Calculated properties

optB88-vdW//rev-vdW-DF2 run on the reaction IrF6* → IrF5* + F* on Ir(100) (remark: this method puts whole depositions too far uphill) finished: energy change of the surface reaction, each species adsorbed on its own = -1.35 eV
PBEsol run on hydroxylated (101) face of α-cristobalite SiO2 with 4.9 OH nm⁻² present as single silanols, band of the rock of CH3 bonded to C (the highest in wavenumber of 3 such; one mode per cell) at the reacting site after the step O-HfCl3* + iPrOH → O-HfCl2(OiPr)* + HCl (earlier: HfCl4 binds at O-H and loses Cl as HCl), cell area 1.6 nm² (remark: not checked against measurements; another conformer than in r2SCAN+rVV10; the product may have lower forms; rough, from few k-points) finished: IR intensity per cell summed over both in-plane directions = 25 km/mol
G0W0@ωB97X-D3(BJ)//ωB97X-D3(BJ) run on gaseous TeMe(NCO), name: (isocyanato)(methyl)tellurium finished: negative of the energy of occupied level 1 relative to vacuum, counted from the highest, degenerate levels grouped = 8.2 eV
RPBE ΔSCF on r2SCAN+rVV10 geometries run on Ru(0001), with a quarter layer of O in hcp hollows (2×2), surface Ru atom (bonded to O and 9 Ru, and to Zn of the adsorbate; 1.2 Å below the adsorbate-free surface's top heavy atom) beside intact adsorbed ZnMe2, coverage 0.99 per nm² (remark: its lab check passed, but had no case like this; at best metastable, as a reacted form is lower) finished: Ru 3d5/2 core-level binding energy relative to E_F (calibrated against one experimental peak) = 279.97 eV, binding energy offset of the ruthenium 3d5/2 photoemission peak from the substrate's own peak = -0.03 eV
rev-vdW-DF2 with spin-orbit coupling run on PtSe2/In2Te3 heterobilayer with polar α-In2Se3-type In2Te3, change from polarization away from PtSe2 to polarization toward it, 2×2 on √3×√3R30°, polar layer strained (remark: not checked against measurements) finished: atom-averaged electrostatic potential shift, PtSe2 minus polar layer = 0.715 V
PBEsol (partly with r2SCAN force constants) + T-matrix and Boltzmann transport run on 3C-SiC in F-43m, interstitial Mn, charge +1, no free-carrier scattering, 1e20 defects/cm³ (remark: the same calculation in r2SCAN missed its lab check on dopants that give free carriers; the defect's scattering is probably a little low; may not be converged in the phonon mesh) finished: 200 K lattice thermal conductivity = 358 W m⁻¹ K⁻¹, 400 K lattice thermal conductivity = 186 W m⁻¹ K⁻¹, 600 K lattice thermal conductivity = 130 W m⁻¹ K⁻¹
PBEsol run on diffusion of the pair of substitutional P and a vacancy on Si sites along the coincidence interface of C54 TiSi2(001) with Si-terminated 3C-SiC(111), 3:7 surface cell match, 10.7° rotation, SiC strained by 1.6% and 1%, a < b < c setting (remark: the same calculation in r2SCAN missed its lab check; an idealized interface) finished: [110] migration barrier = 1.75 eV, migration energy in the plane, orthogonal to [110] = 1.75 eV, lowest-direction migration energy relative to bulk = 1.08 eV, migration barrier in the easiest direction minus the bulk's, plus the segregation energy = -0.85 eV
ωB97X-D3(BJ) run on entrance-channel complex of the gas-phase ScBr3 + PH3 → Sc(PH2)Br2 + HBr protolysis, 2S+1 = 1 finished: entropy with respect to the infinitely separated reactants (298 K, 1 bar) = -138.8 J/(mol K), net charge of the first reactant fragment from Hirshfeld population analysis = -0.30 e
LAK on r2SCAN geometries run on amorphous InGaZnO_x (In/Ga/Zn molar ratio 3/2/1), O atom (bonded to 2 In and 2 Ga; 3.62 Å from the defect) at interstitial H (charge -1; as a hydroxyl; nearest metals Ga at 2.5 Å, In at 2.7 Å, In at 2.9 Å, In at 2.9 Å and In at 3.0 Å) (remark: such values missed their lab check; a learned potential made the glass; it may ionize in a larger cell; metals trap two of the electrons, and in HSE06 such forms are almost never as stable as charge +1; includes a lasting rearrangement of the glass) finished: C_Q(¹⁷O) = 2.15 MHz
transition-state theory on PBEsol with r2SCAN+rVV10's prefactor run on adsorbed Co monomer at a type-B step (triangular microfacet) on Ag(111) (remark: the same calculation in r2SCAN+rVV10 missed its lab check on barriers; only a scale, as the barrier is under 3 kT) finished: terrace diffusion hop rate per path at 25 °C = 1.2e+11 s⁻¹, terrace diffusion hop rate per path at 100 °C = 2.2e+11 s⁻¹, terrace diffusion hop rate per path at 250 °C = 4.2e+11 s⁻¹, terrace diffusion hop rate per path at 400 °C = 6.1e+11 s⁻¹
LAK on r2SCAN geometries run on amorphous Ga-Zn oxide (Ga:Zn = 2:1), O atom (bonded to 2 Ga and 1 Zn; 3.93 Å from the defect) at interstitial H (charge -1; as a hydroxyl; nearest metals Ga at 2.3 Å, Zn at 2.4 Å, Ga at 2.5 Å, Ga at 2.5 Å and Zn at 2.7 Å) (remark: such values missed their lab check; a learned potential made the glass; metals trap two of the electrons; includes a lasting rearrangement of the glass) finished: C_Q(¹⁷O) = 5.30 MHz
HSE06 run on monoclinic ZrO2 in P21/c, Mo at the Zr position, charge 0, spin 1, about C1 symmetry, nucleus: Mo with 7 O at 2.02 to 2.21 Å, part of the defect and with the most spin finished: Voronoi atomic spin population ρ = 1.633 electrons, integrated s spin density inside the atomic PAW sphere = 0.006 electrons, PAW-sphere p spin population of the atom = 0.001 electrons, N_d↑ − N_d↓ in the atom's PAW sphere = 1.482 electrons, f-projected spin magnetization within the atom's PAW sphere = 0.001 electrons
HSE06 run on near-interface boron interstitial in SiO2/Si(001) model 2, 0.6 Å into the Si from interface 1, bonded to 2 O + 1 Si at charge +1, bonded to 2 O + 1 Si at charge -1 (remark: one site in one model; one charge is only metastable; includes a wider rearrangement of the stack; not converged with the cell's size; this method missed its lab check) finished: E(0/-1) − E_V, with E_V of Si = 1.14 eV, (0/-1) charge transition level below the CBM of Si = -0.02 eV, thermodynamic transition level ε(0/-1) relative to the valence band maximum of amorphous SiO2 = 4.91 eV, E_C − E_t (0/-1, a-SiO2) = 2.57 eV
RPBE//rev-vdW-DF2 run on the reaction Al(dmap)(CH3)* → Al(dmap)* + CH3* on Al/Cu-terminated η2-CuAl(001) (axes b < c < a), dmap: 1-dimethylamino-2-propoxide (remark: the barrier may be too low, as DFT didn't follow the whole path) finished: E_a from the adsorbed reactant = 0.81 eV
r2SCAN on r2SCAN+rVV10 geometries run on hydroxylated hexagonal La2O3(0001), with 10.0 OH per nm², C atom (in C2H5Al; bonded to 2 H, C and Al) of the adsorbed product of the step O-H* + O-AlEt2* → (O)2AlEt* + C2H6 (earlier: AlEt3 monomer binds at O-H and loses Et as C2H6), coverage 0.83 per nm² (remark: one of several forms of this termination; the surface is metastable, as it has a lower form; the product may have lower forms; a little less sure, as it converged slowly) finished: q_Bader(C) with the core hole (hole charge included) = -1.28 e, increase in the adsorbate's Bader electron population with the core hole (an overestimate of the charge transfer) = 0.12
B3LYP-D4/C-PCM run on third saddle point in the aqueous-phase reaction of F⁻ with the Ta-O bond of TaO(OH)2-OTaO(OH)2 (Ta2O5 cluster model), 4 further explicit waters, etchant at 1 mol/L, a path on which the metal first binds the new group; at this point: Ta-O breaks finished: r(Ta–O_leaving) = 3.193 Å, absolute value of the imaginary frequency = 75 1/cm
RPBE//r2SCAN+rVV10 run on otherwise clean GaAs(001)–c(4 × 4)-α, reaction AsH3(g) + Cl* → AsH2* + HCl(g) (exchange with a surface group; the molecule's H atom bonds to the surface group's Cl atom, and the rest of the molecule stays on the surface) at a surface Ga atom, one neighbouring As carries H, the dimer sits mid-block, 1.28 nm² cell (remark: not checked against measurements; a lower path may exist; the barrier may be largely the molecule's release from another site) finished: surface reaction barrier from the adsorbed reactant, E_act = 1.50 eV, E_TS − E(separated reactants) = 1.36 eV, reverse reaction barrier relative to the adsorbed product state = 0.31 eV
r²SCAN run on GaN in P63mc, Ca on Ga's site at the perfect basal screw dislocation, Burgers vector 1/3⟨11-20⟩, line along ⟨11-20⟩, core structure: shuffle set, in the middle of a six-membered ring, one defect per 12.7 Å of line finished: nearest-neighbor distance of Ca in bulk, q = -1 = 2.22 Å, Lowdin charge of Ca, bulk defect in charge state -1 = 1.83 e
r2SCAN+rVV10 run on H2 adsorbed on Ge(100)-(2×1), with one OH and one H on each dimer, and every OH on the same side of the row, coverage 0.78 per nm², intact (remark: not checked against measurements) finished: binding energy to the surface (negative if bound) = -0.09 eV
rev-vdW-DF2 run on Mo(PF3)6(ads) on H-precovered Mo(110) with an H areal density of 4.6 × 10^14 cm⁻², surface cell area 1.75 nm² (remark: a ligand is bound by another atom than usual) finished: smallest bond length between P of the adsorbate and Mo of the surface = 2.30 Å, maximum Mo-P bond length within the adsorbate = 2.38 Å, maximum F-P bond length within the adsorbate = 1.68 Å, length of the Mo–F bond in the adsorbed state = 2.40 Å
r2SCAN on HSE06 geometries run on monoclinic Ga2O3, Ca–vacancy defect pair (Ca(Ga)–v(O)), charge +2, spin 1/2, on the Ga site with 4 O at a mean 1.84 Å and the O site with 3 Ga at a mean 1.91 Å, about C1 symmetry, nucleus: O with 3 Ga at 1.85 to 1.99 Å, 2.58 Å from the atom with the most spin (remark: in a test radical the isotropic part was over 25% off the all-electron value) finished: ¹⁷O Fermi contact term = -32.4 MHz, uniaxial hyperfine constant b of the oxygen-17 nucleus (A∥ = a + 2b) = -25.7 MHz
RPBE//rev-vdW-DF2 run on AlH(CH3)2* → AlH(CH3)* + CH3* on Cp-precovered (3.0 nm⁻²) Al/Sc-terminated Al3Sc(111), surface cell area 2.03 nm² (remark: the surface itself rearranges; may include a further rebuilding of the surface) finished: E_a from the adsorbed reactant = 0.98 eV, transition-state energy relative to the separately adsorbed products = 1.04 eV, energy of the activated complex relative to the reactant in the gas phase = 0.68 eV
r²SCAN run on PtAl2 in Fm-3m, Sn on Al's site finished: partial charge on tin from Bader analysis = 0.55 e, Sn magnetic moment = 0 μB, relaxation volume = 7.5 Å³, minimum Sn-Pt distance = 2.65 Å, minimum Sn-Al distance = 2.99 Å
r2SCAN with HSE06 band edges run on Dy2O3 in Ia-3, Se at the O position, optimal growth conditions for doping, Se at 0 eV and O at -2.11 eV on a chemical-potential scale where the pure elements are 0 (remark: the guest's 4f shell is frozen; not checked against measurements) finished: formation energy at the VBM for charge state +3 = -1.61 eV, formation energy at the VBM for charge state +2 = -1.04 eV, formation energy at the VBM for charge state 0 = 2.74 eV, formation energy at the VBM for charge state -1 = 7.88 eV, formation energy at the VBM for charge state -2 = 13.59 eV, defect formation energy with E_F halfway between the VBM and CBM = 2.74 eV